Simulation summary

With r2SCAN meta-GGA, we obtain for the (110) surface of MgPtPdGe (space group F-43m) (4.4 Å film) a density of states within about 0.2 eV of the Fermi level of 0.563 states/eV per atom.

With r2SCAN meta-GGA, we obtain for Se substituting for S (next to 4 Mg) in Mg2HgZnS4 (space group R3m) (6.25% Se) a calculated widest gap near the Fermi level of 1.520 eV and a calculated gap between filled and empty levels of 1.520 eV.

With HSE06 hybrid DFT, we obtain for the (110) surface plane of HfIn$_{2}$Cl$_{2}$Br$_{4}$ (space group C2/m) (11.7 Å film) a surface energy of 0.01 J/m².

Calculations on neutral H$_\text{i}$ in In$_{4}$NP$_{2}$As (space group Pmm2) (32-atom cell) with MGGAC yield a density of states within about 0.4 eV of the Fermi level of 0.110 states/eV per atom.